Calculated properties

Task: estimate the DFT-HSE06 result for a (10-1) slab of FInS4Sb2 [C2/m] (S-terminated, with SbF beneath, from the bulk band edges).
Answer: electron affinity 4.1 eV

Q: What does DFT-r2SCAN give for neutral Vac(Sb) in CoSb3 skutterudite (Sb-rich)?
A: The E_f is 2.9 eV.

Task: estimate the DFT-HSE06 result for Si on Zr's site in monoclinic ZrO2 [P21/c] (remark: some electrons of Si_Zr(-2) may be the host's own).
Answer: net spin magnetic moment m_s at defect charge -2 0 Bohr magnetons

Task: estimate the DFT-HSE06 result for the O(i)-B(C) complex in 4H-CSi.
Answer: (+1/+2) defect level above the top of the valence band 0.03 eV, (+1/+2) defect level below the bottom of the conduction band 3.11 eV, (−1/+1) defect level above the top of the valence band 1.82 eV and (−1/+1) defect level below the bottom of the conduction band 1.32 eV

Q: What does DFT-r2SCAN give for the (100) surface of arsenopyrite-type RhP2 [P21/c] (ending in P over Rh)?
A: The surface energy σ is 1.2 J/m^2.

Task: estimate the r2SCAN+U result for a (010) slab of LaMnO6SrTa [Pc] (O-terminated, with O beneath).
Answer: vertical relaxation of surface oxygen (negative towards the centre of the slab) -0.15 angstrom

Q: What does DFT-r2SCAN give for a (111) slab of Fe5O8 [C2/m] (O-terminated, with Fe2O2, O and Fe beneath)?
A: The vertical relaxation of surface oxygen (negative towards the centre of the slab) is 0.04 angstrom.

Task: estimate the DFT-r2SCAN result for the (102) surface of Ag2AlBS4 [I-4] (ending in S over Ag2AlBS, from the bulk band edges).
Answer: electron affinity 3.5 eV

Q: What does r2SCAN+U give for a random alloy of CaVAlO4 [Pnma]?
A: The mixing energy per atom (ΔE_mix) is 13.3 meV per atom, the regular-solution coefficient of the mixing energy is 0.187 eV per shared site, the ρ_calc is 4.31 g/cm³ and the (V − V_Vegard)/V_Vegard is 0.2 %.

Q: What does r2SCAN with HSE06 band edges give for F(O) in orthorhombic perovskite GaLaO3 (site 8d at 0.23 0.54 0.73, in the growth that favours it most) (remark: further charges may be stable)?
A: The E_f(q = +1, E_F = E_VBM) is -2.58 eV and the E_f(q = -1, E_F = E_VBM) is 8.17 eV.

Task: estimate the RPA+ on HSE06's orbitals result for diffusion of interstitial S in CdTe (neutral charge state) (remark: The final single points moved r2SCAN's barrier by +0.14 eV, so it depends on the k-points, or on which electronic state a run finds; this method missed its lab check).
Answer: energy barrier for migration in three dimensions 0.42 eV

Q: What does r2SCAN with HSE06 band edges give for P on Si's site in BaSrMgSi2O7 [P21] (site 2a at 0.44 0.47 0.6, in the growth that favours it most)?
A: The E_f(q = +1, E_F = E_VBM) is -3.22 eV and the E_f(q = -1, E_F = E_VBM) is 7.48 eV.

Q: What does DFT-HSE06 give for the Y(Hf)-Ti(Hf) complex in o-HfO2 [Pca21] (remark: the host may rearrange around Ti_Hf–Y_Hf(+1); the host may rearrange around Ti_Hf(+2); the host may rearrange around Y_Hf(+1))?
A: The binding energy (positive means attraction) for Fermi level at the host's own trapped hole's level is 0.11 eV.

Task: estimate the r2SCAN with HSE06 band edges result for H(i) in AgK2O9Sb3 [Pn-3] (in the growth that favours it most).
Answer: E_form (E_F at midgap) 0.44 eV

Task: estimate the r2SCAN+rVV10 result for a (0001) slab of BiInS2 [R-3m] (terminated by half a layer of Bi, with S beneath).
Answer: surface energy σ 1.0 J/m^2

Task: estimate the DFT-r2SCAN result for the (11-1) surface of LaMoO4F [C2/m] (ending in O over MoO and O).
Answer: vertical relaxation of surface oxygen (negative towards the centre of the slab) -0.09 angstrom